* cotunnite (PbCl2) (Pnma), +1.5% shear strain between [010] and [100]: GLLB-SC m_e* 0.96 m_e
* Ti5Co6Cu intermetallic (Immm, orthorhombic): r2SCAN cell parameter a 4.045 angstrom, lattice parameter b 6.116 angstrom, c-axis length 12.04 angstrom, ρ 7.318 g/cm³, mean nearest-neighbor separation 2.474 angstrom, shortest bond length from Ti to its first coordination sphere 2.447 angstrom
* Co5NiSn6 intermetallic (Cmmm, orthorhombic): PET-OMat-S (machine-learned potential) (remark: without LO-TO splitting) highest-frequency Γ mode without LO–TO splitting 175 cm-1
* Sr2NiTaO6 (Fm-3m), spins ferromagnetic: HSE06 net magnetic moment μ 0.10 μ_B/atom